First-principles data

When a Sn atom (in Br2Sn; bonded to 2 Br, and to 2 O of the surface) of the adsorbed product of the step O-H* + O-SnBr3* → (O)2SnBr2* + HBr (earlier: SnBr4 binds at O-H and loses Br as HBr) on non-crystalline SiO2 carrying 4.1 OH per nm² of surface (surface coverage 0.69 nm⁻²) is calculated with r2SCAN ΔSCF on r2SCAN+rVV10 geometries (remark: not checked against measurements; one small patch, and a learned potential made the glass; the surface is metastable, as it has a lower form; the product may have lower forms), the core-level Sn 3d5/2 binding-energy shift (relative to Sn bonded to 4 Br in gaseous SnBr4) is -0.22 eV, the initial-state part of the Sn 3d5/2 shift (relative to Sn bonded to 4 Br in gaseous SnBr4) is 0.09 eV and the final-state (screening) part of the Sn 3d5/2 shift (relative to Sn bonded to 4 Br in gaseous SnBr4) is -0.31 eV.